First-principles data

## In3O2Sr9 (P-3m1)
OFR2 results
density of electronic states g(E) within roughly 0.4 eV on either side of the Fermi level: 0.802 states/eV per atom

## SiSTe (P-1), Pb substituting for Si, 1 in 12
r²SCAN+D3(BJ) results
calculated maximum gap around the Fermi energy: 1.245 eV
calculated ε(lowest unoccupied) − ε(highest occupied): 1.245 eV

## Mg2ZnSSe2 (Cmc21), (100) surface, 6.2 Å film
DFT-PBEsol results
E_vac − E_CBM: 3.25 eV

## Sr2Zn4AlGe3 (P-4m2), neutral Zn vacancy (site 1 of 3), 30-atom cell, from the pure elements
DFT-PBEsol results
ΔE_f: 0.94 eV